[r2SCAN+U] Cs2RbPuO5 (Immm, #71): electrons per atom (filled shells, Cs 5p) = 5.9, band centre from the valence band top (filled shells, Cs 5p) = -7.55 eV, electrons per atom (filled shells, Rb 4p) = 6.0, band centre from the valence band top (filled shells, Rb 4p) = -9.75 eV, electrons per atom (filled shells, Pu 6d) = 1.7, band centre from the valence band top (filled shells, Pu 6d) = -3.07 eV
[r2SCAN] Ho5Ge3C (P63/mcm, #193): states at the Fermi level = 0.71 per eV per atom
[r2SCAN] TiTa5Mn4 (P4/mmm): permittivity at 633 nm (ε1) = 12, permittivity at 633 nm (ε2) = 31
[r2SCAN] CsKAu2 (Amm2): hole mass (along c) = 0.28 m_e, hole mass (along b) = 0.52 m_e, hole mass (along a) = 0.56 m_e
[r2SCAN] CaPd4CuGa2 (R-3m, #166): states at the Fermi level per eV per atom of its element (Ca 3d) = 0.32, states at the Fermi level per eV per atom of its element (Pd 4d) = 0.25, states at the Fermi level per eV per atom of its element (Cu 3d) = 0.15, states at the Fermi level per eV per atom of its element (Ga 4s) = 0.072, states at the Fermi level per eV per atom of its element (Ga 4p) = 0.61
[r2SCAN+rVV10] C6H6N2O2 (P21/c): mean electron effective mass = 1.50 electron masses
[r2SCAN] PbMgF6 (R-3): r2SCAN gap without the coupling = 4.05 eV
[r2SCAN] LaHfIr2Al (I-4m2): bulk modulus = 138 GPa